PET-MAD-S 1.6 (machine-learned potential) gives ordered PbSe₀.₅Te₀.₅ (space group R-3m, #166) (+2% (0001) biaxial strain, out-of-plane dimension fixed) (remark: without LO-TO splitting) a highest phonon wavenumber at q = 0 (without LO–TO splitting) of 114 1/cm.